First-principles data

Within TASK, O_i in the interfacial region of HfSiO4 on Si(001) (0.5 Å into the Si from interface 2, the lower (001) face of Si against HfSiO4, bonded to 3 Si at charge +2, bonded to 2 Si at charge -2) (remark: one site in one model; shallow levels aren't counted) is found to have a stable charge state throughout the Si band gap of 0.00 e.